Formula; Space group; Case; Theory; Remark; Result
aminated m-HfO2(001) (3.8 μ-NH2 nm⁻², 3.8 μ-OH nm⁻²); -; "C atom (bonded to H and 2 C; one of 5 alike) of intact adsorbed aniline, coverage = 0.95/nm2"; r2SCAN ΔSCF on r2SCAN+rVV10 geometries; "not checked against measurements; the surface is metastable, as it has a lower form"; "C 1s XPS chemical shift vs. C bonded to H and 2 C in gaseous aniline, mean of 5 such atoms -0.47 eV; initial-state part of the C 1s shift (relative to C bonded to H and 2 C in gaseous aniline, a mean over 5 such atoms) 0.59 eV; final-state (screening) part of the C 1s shift (relative to C bonded to H and 2 C in gaseous aniline, a mean over 5 such atoms) -1.06 eV"
reaction H2* → 2 H* on Si-terminated NiSi2(111) precovered with 7.8 Cl per nm²; -; slab cell with a surface area of 1.15 nm²; harmonic transition-state theory on rev-vdW-DF2; "this method missed its lab check on clean surfaces' barriers; a stray imaginary mode, so a lower structure may lie near; DFT didn't follow the whole path"; "200 °C forward rate constant, log10(k/s⁻¹) -1.0; 300 °C forward rate constant, log10(k/s⁻¹) 1.1; 400 °C forward rate constant, log10(k/s⁻¹) 2.5; log10 of the reverse rate constant in s⁻¹ at 300 °C, per site at unit coverages 7.6; log10 of the reactive uptake coefficient at 300 °C, excluding site blocking by the layer -10.4"
reaction NiCp(NO)* → Ni(Cp)* + NO* on Ni-terminated δ-Ni2Si(100) (axes b < a < c) precovered with 3.8 Cl per nm²; -; slab cell with a surface area of 1.05 nm²; r2SCAN+rVV10//rev-vdW-DF2; "the same calculation in rev-vdW-DF2 missed its lab check on clean surfaces' barriers; the layer rearranges into a higher form than its reference, and a lower one may exist"; "transition-state energy referenced to the vapor-phase reactant -2.37 eV; coverage-induced shift of the transition-state energy from its clean-surface value, both relative to the gas phase 0.23 eV"
diamond cubic Si; Fd-3m; Te_Si-O_i, charge +1, spin 1/2, about Cs symmetry, nucleus: O with 2 Si at 1.60 to 1.63 Å, part of the defect, 4.02 Å from the atom with the most spin; DD-PBE0 on HSE06 geometries; probably depends on the cell's size; "¹⁷O Fermi contact term 0.02 MHz; anisotropic ¹⁷O hyperfine coupling constant b (A∥ = a + 2b) -0.60 MHz; ¹⁷O quadrupole coupling constant -5.13 MHz; net unpaired spin inside the atomic Voronoi polyhedron 0.005 electrons"
baddeleyite (ZrO2); -; Ru_Zr, charge 0, spin 1, about C1 symmetry, nucleus: Ru with 6 O at 1.89 to 2.17 Å, part of the defect and with the most spin; PBEsol on HSE06 geometries; -; net unpaired spin inside the atomic Voronoi polyhedron 1.430 electrons
non-crystalline Ga-Zn oxide of metal composition Ga:Zn = 1:5; -; "Zn atom (neighbours O at 1.87, 1.93 and 1.96 Å; nearest metal Zn at 2.72 Å; 2.69 Å from the defect) at an O vacancy (charge +2; the missing O was bonded to 4 Zn; nearest metals Zn at 2.1 Å, Zn at 2.6 Å, Zn at 2.7 Å, Zn at 2.8 Å and Zn at 3.4 Å)"; r²SCAN; "such values missed their lab check; a learned potential made the glass"; "⁶⁷Zn NMR quadrupolar coupling parameter C_Q 49.6 MHz; EFG tensor asymmetry 0.53"
PtSSe (S-Pt-Se from the bottom) on GaS bilayer in AbbA BaC stacking; -; stacking written from the bottom layer up, anion sites capitalized, lattice mismatch fully accommodated by strain; r2SCAN+rVV10; not checked against measurements; "E_VBM relative to the top-surface vacuum level, at k = Γ + 0.23(K − Γ) -5.489 eV; fraction of the VBM probability density in layer 1 from the bottom 49 %; fraction of the VBM probability density in layer 2 from the bottom 51 %; CBM at 0.75 of Γ→K vs. vacuum (top surface) -4.151 eV; share of the CBM partial charge density in layer 1 from the bottom 1 %; share of the CBM partial charge density in layer 2 from the bottom 99 %"
F interstitial in amorphous InGaZnO4 (cooling rate 3 K/ps); -; site where it relaxes to a fluoride ion at charge -1, F bonded to Ga at 2.00 Å, Zn at 2.13 Å, In at 2.30 Å, E_F at the conduction band bottom, against ½F2; r²SCAN; "a learned potential made the glass; not checked against measurements; one site in one model; includes a lasting rearrangement of the glass"; charged-state formation energy (q = -1) -3.45 eV
Rh(CH2CHCH2)(CO)2* → Rh(CH2CHCH)(CO)2* + H* on Rh(111); -; -; harmonic transition-state theory on optB88-vdW//rev-vdW-DF2; "the same calculation in rev-vdW-DF2 missed its lab check on barriers; a ligand is bound by another atom than usual"; log10 of the reverse rate constant in s⁻¹ at 300 °C, per site at unit coverages 5.1
rutile (TiO2); -; Ta_Ti, charge 0, spin 1/2, about C2v symmetry, nucleus: Ti with 6 O at 1.93 to 2.00 Å, 3.56 Å from the atom with the most spin, mean of 2 alike; DD-PBE0 on HSE06 geometries; "hardly checked against measurements for such a metal; the defect's images may have set the spin's place; the orbital term is left out, and may be large"; axial component of the ⁴⁷Ti hyperfine tensor, (A∥ − a_iso)/2 -0.43 MHz
non-crystalline Ga-Zn oxide of metal composition Ga:Zn = 5:1; -; random atom, defectless; r2SCAN ΔSCF; "not checked against measurements; a learned potential made the glass"; "average O 1s binding energy shift of 64 sites with respect to the O average in the defect-free film -0.04 eV; O 1s binding energy minus its mean over O atoms in the defect-free film, lowest of 64 sites -1.10 eV; O 1s core-level binding energy shift relative to the O average in the defect-free film (maximum over 64 sites) 0.83 eV; 1σ of the O 1s CLS (N = 64 sites) 0.42 eV; ΔE_B(O 1s) averaged over the 27 sites with a first coordination shell of 2 Ga and 1 Zn, measured from the mean O value in the film without defects -0.17 eV; site-averaged O 1s CLS in 3-fold gallium coordination (26 sites, site BE minus mean O BE in the defect-free film) 0.12 eV"
amorphous Hf2Si2O5N2; -; one He atom; PBE0-D3(BJ) on r2SCAN+rVV10 geometries; "not checked against measurements; a learned potential made the glass; in some cells a structure isn't fully relaxed"; energy barrier for diffusion along the easiest path through the glass (highest point minus lowest-energy site, median of 5 supercells) 0.83 eV
Cu substituting for Al at the coincidence interface of RuAl(110) with N-terminated TiN(111); -; 1.64 nm² of interface per solute atom, surface cell ratio 13:21, relative rotation 11.3°, residual TiN strain 1.7% / -1.2%; GGA-PBEsol; "the same calculation in r2SCAN missed its lab check; an idealized interface, with no sites tried inside the TiN"; effect of solute on work of separation, per solute atom, Rice-Wang (positive = cohesion-enhancing, negative = embrittling), RuAl-side fracture surface carrying the solute 0.00 eV
short-circuited Pt(111)/Hf0.5Zr0.5O2(111)/Pt(111) capacitor with the film in the ferroelectric Pca2_1 phase; -; 6 cation planes thick, ordered alloy, fcc Pt strained to fit the film, abrupt single-domain model, polarization counted from cubic fluorite, with 1/2 N added for each outermost cation at its top interface, at the bottom electrode; r2SCAN+rVV10; "this method missed its lab check; an electrode reconstructed; includes any change in the interface's bonding"; "change in electron Schottky barrier height on polarization reversal (P away from minus toward the electrode) -0.02 eV; effective screening length λ_eff -0.003 Å"
SiH2Cl2 adsorbed on the Si-terminated NbSi2(10-12) surface pre-covered by 6.5 Br nm⁻²; -; slab cell with a surface area of 1.53 nm²; r2SCAN+rVV10//rev-vdW-DF2; "the same calculation in rev-vdW-DF2 missed its lab check on clean surfaces; the surface itself rearranges; an adsorbed state may be short-lived; it binds differently on the clean surface"; weakening of adsorption relative to the clean surface (positive if weaker) 0.57 eV
SiO2(101) (α-cristobalite, 4.9 single silanols/nm²); -; "band of the wag of CH2 bonded to C and O (mixed with the umbrella of CH3 bonded to C; 3 modes per cell) at the reacting site after the step O-H* + Hf(OEt)4 → O-Hf(OEt)3* + EtOH, 1.6 nm² per periodic cell"; r2SCAN+rVV10; "not checked against measurements; the product may have lower forms"; out-of-plane IR intensity per cell 5.5 km/mol
aqueous cleavage of the Si-O bond of Si(OH)3-OB(OH)3⁻ (a cluster model of borosilicate glass) by two HF; -; 3 additional explicit water molecules, 1 M preassociated etchant, associative pathway; PBE0-D3(BJ)/SMD//B3LYP-D4; this method missed its lab check; "largest free energy barrier at 25 °C measured from the reactants or any preceding minimum 68.2 kJ/mol; log10 of the pseudo-first-order Eyring rate constant per bond in s⁻¹ at 25 °C and 1 mol/L preassociated etchant 0.8"
Cu(CF2C(O)CHC(CF3)O)(hfac) adsorbed on Al/Cu-terminated η2-CuAl(001) (axes b < c < a); -; hfac: hexafluoroacetylacetonate; RPBE//rev-vdW-DF2; "the same calculation in rev-vdW-DF2 missed its lab check; some starts fell apart, so it may be short-lived"; formation energy E_f with respect to solid copper and gaseous H2O, CH4, HF and H2 20.50 eV
wurtzite ZnO; P63mc; C_O, spin-polarized, total moment 3 μB at charge state +1 and 2 μB at charge state 0; r²SCAN; "one charge is never the lowest (negative U); from an extrapolated curve; such barriers missed their lab check, and real ones can be far lower"; E_b,n (classical, CC diagram, q = +1 before capture) 0.01 eV
F-43m SiGe with [Cd_Si] = 1.5×10²¹ cm⁻³ (6.25% of Si sites); -; long-range-ordered alloy, regularly spaced neutral dopants, constrained to the pristine r2SCAN cell, no SO coupling; LAK on r2SCAN geometries; "not checked against measurements; its carriers are neither clearly free nor bound; the valence band edge is ill-defined"; "E_v(doped) − E_v(undoped) for the lowest sublevel of the split edge -0.695 eV; share of the valence-band-edge spectral weight in the lowest split level 29 %; doping-induced shift of the second-lowest sublevel of the split valence band edge 0.576 eV; spectral weight in the next-to-lowest level arising from valence band edge splitting 67 %"
isolated slab with 6 metal-atom layers built from bulk ferroelectric Pca21 Hf0.5Zr0.5O2 in the (010) orientation; -; spontaneous polarization along c, Hf/Zr/Hf/Zr plane sequence, top and bottom surfaces each with 3 H2O added per 27 Å²; r2SCAN+rVV10; "not checked against measurements; some molecules are loosely bound and turn easily; sensitive to the arrangement of H"; "mean cation–anion bond length in cation layer 1 (numbered from the higher-vacuum-level side) 2.135 Å; mean cation–anion bond length in cation layer 2 (numbered from the higher-vacuum-level side) 2.140 Å; mean cation–anion bond length in cation layer 3 (numbered from the higher-vacuum-level side) 2.141 Å; mean cation–anion bond length in cation layer 4 (numbered from the higher-vacuum-level side) 2.141 Å; mean cation–anion bond length in cation layer 5 (numbered from the higher-vacuum-level side) 2.140 Å; mean cation–anion bond length in cation layer 6 (numbered from the higher-vacuum-level side) 2.135 Å"
rock salt AlN with Be on 25% of the cation sites and Zr on 25% of the cation sites; -; stress-free, one quasi-random Al24Be12Zr12N48 cell; GGA-PBEsol; not checked against measurements; lattice parameter a 4.229 Å
MgO; Fm-3m; Mn on Mg's site, net spin 3 μB at charge +2 and 4 μB at charge +1; r²SCAN; such values missed their lab check; "reorganisation energy λ for q = +2, starting at the q = +1 equilibrium geometry 1.40 eV; Huang–Rhys factor for lattice relaxation after the charge-state change +1 → +2, evaluated in charge state +2 20; effective vibrational quantum ħΩ at charge +2 along the generalized coordinate Q between charge states +2 and +1 63 meV; reorganisation energy λ for q = +1, starting at the q = +2 equilibrium geometry 1.57 eV; Huang–Rhys factor for lattice relaxation after the charge-state change +2 → +1, evaluated in charge state +1 23; effective vibrational quantum ħΩ at charge +1 along the generalized coordinate Q between charge states +2 and +1 62 meV"
GaP(110), otherwise clean; -; "reaction SiH3* → SiH2* + H* (decomposition of an adsorbed fragment; the group's H moves to a surface Ga atom that is two bonds from its site, and its Si atom bonds to a surface P atom that is three or more bonds from its site) at two bonded surface atoms (Ga-SiH3 and P-H), A_cell = 1.25 nm²"; r2SCAN+rVV10; charges from the smooth valence density; "Bader charge Q_B (reacting Ga, TS) 0.87 e; Bader charge Q_B (reacting P, TS) -0.82 e; Bader charge Q_B (reacting Si, TS) 1.57 e; Bader charge Q_B (reacting H, TS) -0.46 e"